Simulation summary

## loss of one Cl atom from adsorbed MoOCl4 to the Mo(321) surface, leaving MoOCl3* and Cl*, at a boron precoverage of 16.2 atoms per nm², simulation cell of 1.11 nm² in the surface plane
harmonic transition-state theory on RPBE//rev-vdW-DF2 results
remark: the search may have missed a lower arrangement of the layer; may be too fast, as any rise to the separated fragments isn't counted
log10 of the reaction probability per incident gas molecule at 300 °C: 0.0